Relaxed structures from a DFT study of CH3NC(CH3)NCH2 adsorbed on Cu(111)

They can include metastable forms and reference structures, such as a clean host or a free molecule. Learned potentials proposed many of the starting structures, and made any amorphous part.

A slab (C4Cu64H8N2), relaxed in rev-vdW-DF2 with the first 32 atoms held:
78
Lattice="10.2041 0 0 -5.102 8.837 0 0 0 25" pbc="T T F"
Cu 1.276 0.736 6
Cu 3.826 0.736 6
Cu 6.378 0.736 6
Cu 8.929 0.736 6
Cu 0 2.946 6
Cu 2.551 2.946 6
Cu 5.102 2.946 6
Cu 7.653 2.946 6
Cu -1.276 5.155 6
Cu 1.275 5.155 6
Cu 3.826 5.155 6
Cu 6.378 5.155 6
Cu -2.551 7.364 6
Cu 0 7.364 6
Cu 2.551 7.364 6
Cu 5.102 7.364 6
Cu 0 0 8.083
Cu 2.551 0 8.083
Cu 5.102 0 8.083
Cu 7.653 0 8.083
Cu -1.276 2.209 8.083
Cu 1.275 2.209 8.083
Cu 3.826 2.209 8.083
Cu 6.378 2.209 8.083
Cu -2.551 4.418 8.083
Cu 0 4.418 8.083
Cu 2.551 4.418 8.083
Cu 5.102 4.418 8.083
Cu -3.827 6.628 8.083
Cu -1.276 6.628 8.083
Cu 1.276 6.628 8.083
Cu 3.826 6.628 8.083
Cu -0.028 1.484 10.139
Cu 7.626 1.484 10.135
Cu 1.235 3.701 10.131
Cu 3.801 3.704 10.139
Cu 6.364 3.698 10.132
Cu 2.521 5.91 10.145
Cu 5.082 5.912 10.144
Cu 3.799 8.116 10.14
Cu 2.543 1.48 10.173
Cu 5.058 1.483 10.174
Cu -1.305 3.71 10.153
Cu -2.556 5.911 10.174
Cu -0.046 5.912 10.164
Cu -3.829 8.103 10.172
Cu -1.304 8.134 10.18
Cu 1.226 8.107 10.171
Cu 8.896 0.746 12.212
Cu 1.22 0.769 12.197
Cu 6.371 0.77 12.197
Cu -0.019 2.931 12.196
Cu 7.608 2.93 12.192
Cu 2.504 3.017 12.175
Cu 5.085 3.019 12.174
Cu 1.257 5.17 12.185
Cu 3.795 5.196 12.214
Cu 6.334 5.166 12.182
Cu -0.023 7.409 12.234
Cu 2.522 7.386 12.206
Cu 5.067 7.387 12.207
Cu 3.798 0.865 12.334
Cu -1.298 5.052 12.297
Cu -2.596 7.401 12.255
N -1.315 7.209 13.831
C -1.278 5.796 14.166
N 3.826 0.618 14.309
H 3.853 2.669 14.701
H -2.179 5.441 14.691
H -0.366 5.491 14.703
C -1.266 8.217 14.752
C 3.864 1.722 15.257
H 2.989 1.717 15.932
H 4.779 1.705 15.875
C -1.2 7.901 16.217
H -1.271 6.824 16.396
H -0.254 8.27 16.644
H -2.015 8.408 16.755

A slab (C4Cu64H8N2), relaxed in rev-vdW-DF2 with the first 32 atoms held:
78
Lattice="10.2041 0 0 -5.102 8.837 0 0 0 25" pbc="T T F"
Cu 1.276 0.736 6
Cu 3.826 0.736 6
Cu 6.378 0.736 6
Cu 8.929 0.736 6
Cu 0 2.946 6
Cu 2.551 2.946 6
Cu 5.102 2.946 6
Cu 7.653 2.946 6
Cu -1.276 5.155 6
Cu 1.275 5.155 6
Cu 3.826 5.155 6
Cu 6.378 5.155 6
Cu -2.551 7.364 6
Cu 0 7.364 6
Cu 2.551 7.364 6
Cu 5.102 7.364 6
Cu 0 0 8.083
Cu 2.551 0 8.083
Cu 5.102 0 8.083
Cu 7.653 0 8.083
Cu -1.276 2.209 8.083
Cu 1.275 2.209 8.083
Cu 3.826 2.209 8.083
Cu 6.378 2.209 8.083
Cu -2.551 4.418 8.083
Cu 0 4.418 8.083
Cu 2.551 4.418 8.083
Cu 5.102 4.418 8.083
Cu -3.827 6.628 8.083
Cu -1.276 6.628 8.083
Cu 1.276 6.628 8.083
Cu 3.826 6.628 8.083
Cu -0.019 1.499 10.131
Cu -1.31 3.701 10.138
Cu -2.582 5.908 10.139
Cu -0.034 5.911 10.138
Cu 2.518 5.894 10.131
Cu 5.074 5.902 10.147
Cu -3.85 8.119 10.147
Cu 3.801 8.115 10.14
Cu 2.538 1.504 10.172
Cu 5.09 1.479 10.181
Cu 7.61 1.479 10.173
Cu 1.258 3.692 10.153
Cu 3.792 3.677 10.172
Cu 6.325 3.687 10.175
Cu -1.306 8.142 10.175
Cu 1.249 8.134 10.172
Cu 1.231 0.744 12.186
Cu 3.803 0.733 12.245
Cu 8.949 0.742 12.179
Cu -0.071 2.97 12.198
Cu 5.092 2.966 12.245
Cu 7.64 2.978 12.196
Cu -1.319 5.179 12.213
Cu 1.218 5.203 12.198
Cu 3.797 5.188 12.186
Cu 6.347 5.177 12.208
Cu 2.556 7.341 12.179
Cu -2.586 7.378 12.208
Cu -0.035 7.357 12.196
Cu 5.086 7.372 12.216
Cu 6.441 0.698 12.331
Cu 2.409 3.027 12.302
N 4.273 1.948 13.826
C 3.048 2.656 14.171
N 6.218 0.823 14.308
C 5.15 1.446 14.749
H 2.313 2.034 14.706
H 3.22 3.605 14.704
H 2.883 8.619 14.704
C 7.179 0.281 15.259
H 7.637 1.072 15.879
H 1.618 8.371 15.932
C 4.883 1.617 16.215
H 3.945 2.154 16.39
H 4.83 0.636 16.712
H 5.706 2.174 16.69

A slab (C4Cu64H8N2), relaxed in rev-vdW-DF2 with the first 32 atoms held:
78
Lattice="10.2041 0 0 -5.102 8.837 0 0 0 25" pbc="T T F"
Cu 1.276 0.736 6
Cu 3.826 0.736 6
Cu 6.378 0.736 6
Cu 8.929 0.736 6
Cu 0 2.946 6
Cu 2.551 2.946 6
Cu 5.102 2.946 6
Cu 7.653 2.946 6
Cu -1.276 5.155 6
Cu 1.275 5.155 6
Cu 3.826 5.155 6
Cu 6.378 5.155 6
Cu -2.551 7.364 6
Cu 0 7.364 6
Cu 2.551 7.364 6
Cu 5.102 7.364 6
Cu 0 0 8.083
Cu 2.551 0 8.083
Cu 5.102 0 8.083
Cu 7.653 0 8.083
Cu -1.276 2.209 8.083
Cu 1.275 2.209 8.083
Cu 3.826 2.209 8.083
Cu 6.378 2.209 8.083
Cu -2.551 4.418 8.083
Cu 0 4.418 8.083
Cu 2.551 4.418 8.083
Cu 5.102 4.418 8.083
Cu -3.827 6.628 8.083
Cu -1.276 6.628 8.083
Cu 1.276 6.628 8.083
Cu 3.826 6.628 8.083
Cu 2.524 1.484 10.138
Cu 1.249 3.689 10.127
Cu 3.801 3.689 10.131
Cu -2.577 5.91 10.148
Cu -0.024 5.907 10.139
Cu 5.073 5.91 10.137
Cu -3.854 8.119 10.145
Cu -1.298 8.118 10.144
Cu -0.054 1.476 10.173
Cu 5.103 1.476 10.169
Cu 7.626 1.508 10.159
Cu -1.316 3.699 10.162
Cu 6.365 3.696 10.155
Cu 2.523 5.931 10.166
Cu 1.268 8.117 10.185
Cu 3.778 8.12 10.185
Cu 6.337 0.748 12.243
Cu 1.248 0.757 12.206
Cu 3.793 0.757 12.205
Cu 8.904 0.77 12.245
Cu -0.013 2.983 12.183
Cu 2.521 2.954 12.204
Cu 5.056 2.977 12.188
Cu 1.226 5.134 12.17
Cu 3.815 5.134 12.17
Cu -1.297 5.22 12.202
Cu 6.337 5.218 12.205
Cu -2.582 7.404 12.219
Cu -0.051 7.375 12.194
Cu 5.091 7.379 12.191
Cu 7.619 3.098 12.301
Cu 2.522 7.284 12.337
N 7.629 0.944 13.834
C 7.59 2.357 14.173
N 2.53 7.534 14.309
H 6.675 2.659 14.706
H 8.488 2.712 14.703
H 2.58 5.483 14.699
C 2.518 8.771 14.754
C 2.544 6.429 15.256
H 1.636 6.413 15.886
H 3.426 6.464 15.921
C 7.605 0.247 16.221
H 7.556 1.326 16.398
H 1.644 8.6 16.71
H 3.412 8.687 16.702

A slab (C4Cu64H8N2), relaxed in rev-vdW-DF2 with the first 32 atoms held:
78
Lattice="10.2041 0 0 -5.102 8.837 0 0 0 25" pbc="T T F"
Cu 1.276 0.736 6
Cu 3.826 0.736 6
Cu 6.378 0.736 6
Cu 8.929 0.736 6
Cu 0 2.946 6
Cu 2.551 2.946 6
Cu 5.102 2.946 6
Cu 7.653 2.946 6
Cu -1.276 5.155 6
Cu 1.275 5.155 6
Cu 3.826 5.155 6
Cu 6.378 5.155 6
Cu -2.551 7.364 6
Cu 0 7.364 6
Cu 2.551 7.364 6
Cu 5.102 7.364 6
Cu 0 0 8.083
Cu 2.551 0 8.083
Cu 5.102 0 8.083
Cu 7.653 0 8.083
Cu -1.276 2.209 8.083
Cu 1.275 2.209 8.083
Cu 3.826 2.209 8.083
Cu 6.378 2.209 8.083
Cu -2.551 4.418 8.083
Cu 0 4.418 8.083
Cu 2.551 4.418 8.083
Cu 5.102 4.418 8.083
Cu -3.827 6.628 8.083
Cu -1.276 6.628 8.083
Cu 1.276 6.628 8.083
Cu 3.826 6.628 8.083
Cu -0.024 1.493 10.139
Cu -1.313 3.703 10.129
Cu -2.584 5.91 10.138
Cu -0.037 5.913 10.129
Cu 2.521 5.902 10.139
Cu 5.073 5.905 10.147
Cu -3.853 8.118 10.146
Cu 3.798 8.117 10.149
Cu 2.536 1.506 10.187
Cu 5.092 1.479 10.16
Cu 7.618 1.479 10.157
Cu 1.267 3.687 10.168
Cu 3.79 3.678 10.188
Cu 6.323 3.685 10.174
Cu -1.305 8.146 10.174
Cu 1.252 8.127 10.157
Cu 1.227 0.744 12.193
Cu 3.794 0.742 12.244
Cu 8.938 0.743 12.205
Cu -0.082 2.97 12.176
Cu 5.079 2.971 12.247
Cu 7.639 2.976 12.186
Cu -1.32 5.18 12.205
Cu 1.214 5.213 12.177
Cu 3.795 5.192 12.193
Cu 6.345 5.178 12.207
Cu -2.588 7.38 12.207
Cu -0.034 7.36 12.185
Cu 2.55 7.352 12.205
Cu 5.084 7.374 12.222
Cu 6.459 0.689 12.295
Cu 2.428 3.016 12.339
N 4.596 1.764 13.829
C 5.821 1.055 14.17
N 2.645 2.879 14.314
H 5.651 0.105 14.701
H 6.559 1.676 14.701
H 0.86 3.887 14.711
C 3.718 2.261 14.753
C 1.686 3.422 15.265
H 1.258 2.637 15.915
H 2.138 4.197 15.91
C 3.99 2.094 16.219
H 4.936 1.571 16.392
H 3.177 1.525 16.695
H 4.028 3.076 16.716

A slab (C4Cu64H8N2), relaxed in rev-vdW-DF2 with the first 32 atoms held:
78
Lattice="10.2041 0 0 -5.102 8.837 0 0 0 25" pbc="T T F"
Cu 1.276 0.736 6
Cu 3.826 0.736 6
Cu 6.378 0.736 6
Cu 8.929 0.736 6
Cu 0 2.946 6
Cu 2.551 2.946 6
Cu 5.102 2.946 6
Cu 7.653 2.946 6
Cu -1.276 5.155 6
Cu 1.275 5.155 6
Cu 3.826 5.155 6
Cu 6.378 5.155 6
Cu -2.551 7.364 6
Cu 0 7.364 6
Cu 2.551 7.364 6
Cu 5.102 7.364 6
Cu 0 0 8.083
Cu 2.551 0 8.083
Cu 5.102 0 8.083
Cu 7.653 0 8.083
Cu -1.276 2.209 8.083
Cu 1.275 2.209 8.083
Cu 3.826 2.209 8.083
Cu 6.378 2.209 8.083
Cu -2.551 4.418 8.083
Cu 0 4.418 8.083
Cu 2.551 4.418 8.083
Cu 5.102 4.418 8.083
Cu -3.827 6.628 8.083
Cu -1.276 6.628 8.083
Cu 1.276 6.628 8.083
Cu 3.826 6.628 8.083
Cu -0.032 1.475 10.131
Cu 2.523 1.484 10.147
Cu 5.072 1.49 10.139
Cu 7.619 1.493 10.138
Cu 1.251 3.696 10.14
Cu 3.803 3.701 10.147
Cu 2.532 5.918 10.131
Cu 1.241 8.12 10.138
Cu -1.302 3.715 10.172
Cu 6.347 3.724 10.175
Cu -2.563 5.898 10.181
Cu -0.043 5.897 10.173
Cu 5.089 5.923 10.172
Cu -3.861 8.095 10.172
Cu -1.327 8.106 10.174
Cu 3.809 8.111 10.153
Cu 1.246 0.77 12.186
Cu 3.797 0.759 12.208
Cu 6.334 0.761 12.213
Cu 8.872 0.785 12.198
Cu 0.006 2.923 12.178
Cu 7.619 2.94 12.196
Cu 2.536 2.954 12.216
Cu 5.068 2.961 12.208
Cu 1.297 5.161 12.179
Cu 3.782 5.163 12.186
Cu 6.355 5.154 12.245
Cu -2.559 7.386 12.245
Cu -0.012 7.396 12.195
Cu 2.48 7.389 12.198
Cu -1.211 5.117 12.331
Cu 4.96 7.446 12.302
N -3.376 6.372 13.826
C 5.602 7.079 14.171
N -1.436 5.237 14.308
H 0.31 4.162 14.703
C -2.503 5.865 14.749
H 4.869 6.457 14.708
H -4.431 8.029 14.702
C -0.484 4.68 15.258
H -0.957 3.947 15.936
H -0.007 5.464 15.873
C -2.774 6.028 16.215
H -3.675 6.625 16.39
H -2.904 5.043 16.691
H -1.92 6.514 16.711
